Simulation summary

Crystal  System  Theory  Remark  Mixing energy relative to isostructural GeSiP2 and SnSiP2 sheets [meV/atom]
Ge2P6Si3Sn  isolated sheet  PET-MAD-S 1.6+D3(BJ) (machine-learned potential)  -  6.507
GeP12Si6Sn5  isolated sheet  PBE+D3(BJ)  doubtful: it includes the strain energy of another functional's geometry  2.799